{"compound": "NaLiCa4Sb2O2", "space_group": "Pmm2", "method": "HSE06", "heavier-carrier mean m* from HSE06 [mₑ]": 0.35}